At the SevenNet-l3i5 (machine-learned potential) level, Cr2MnSb3 in P-3m1 (+1% biaxial strain in the (0001) plane, other dimensions held) shows an E_strained − E_unstrained of 1.605 meV/atom and a half-trace of the in-plane stress tensor (compression negative) of 1.271 GPa.
According to PBE+U, PbFePO5 in C2/m has a formation energy per atom of -2.05 eV/atom.